Computed values

[r²SCAN with HSE06's shift] amorphous Ge20Te68Se12 (remark: a learned potential made the glass): n(1550 nm) = 4.033
[r²SCAN with HSE06's shift] a-As39Se33Si17Sb11 (remark: a learned potential made the glass): n(1550 nm) = 3.039
[r²SCAN with HSE06's shift] amorphous As37S39Se24 (remark: a learned potential made the glass): n(1550 nm) = 2.571
[r²SCAN with HSE06's shift] a-Se58Si42 (remark: a learned potential made the glass): n(1550 nm) = 2.234